Computed values

When an In atom (bonded to 5 O at 2.08 to 2.26 Å) in amorphous InGaZnO4 of low density (4.75 g/cm³) (defect-free, quenched sample 7) is calculated with LAK on r²SCAN geometries (remark: such values missed their lab check, which had only other elements; a learned potential made the glass), the ¹¹⁵In NMR quadrupolar coupling parameter C_Q is 212 MHz.